Computed values

compound, space group, functional, volume [Å³ per atom]
B2O9P2Sr, C2, r2SCAN meta-GGA, 11.6